Simulation summary

Calculations on the initial uptake of (ethylcyclopentadienyl)(pyrrolyl)ruthenium after the inhibitor bis(dimethylamino)dimethylsilane (100 Pa; a layer with a one-molecule gap in each cell wherever it stays, which leaves SiOCH with none) on bare Ru(0001) vs. methylated amorphous SiO2 standing in for SiOCH, σ(Si-CH3) = 2.8 nm⁻², σ(OH) = 1.4 nm⁻² (10 Pa precursor partial pressure) with transition-state theory on r2SCAN+rVV10 (no better than guessing on published processes) (remark: this method missed its lab check on sticking probabilities; first steps on ideal surfaces, not a film's selectivity; one patch of a glass that a learned potential made; the limits are for a further step that takes 1 s or no time; the slab may have a lower form; this approach missed its lab check on selectivity; uptake on Ru(0001) is rough) yield a lower bound on log10(r_uptake on Ru(0001) / r_uptake on SiOCH) at 250 °C of 8.3 and a log10(uptake rate on Ru(0001) / uptake rate on SiOCH) at 250 °C, upper limit of 11.4.